First-principles data

The 12 Ga atoms in a-In–Ga–Zn–O with cation ratio In:Ga:Zn = 4:1:1 (melt-quench model no. 5, without defects) was studied in r2SCAN meta-GGA (remark: not checked against measurements; a learned potential made the glass), where its initial-state Ga 1s core-electron binding energy (CEBE) relative to the mean of all Ga atoms, averaged across the 7 with bonds to 4 O equals -0.04 eV and its initial-state Ga 1s core-electron binding energy (CEBE) relative to the mean of all Ga atoms, averaged across the 5 with bonds to 5 O equals 0.06 eV.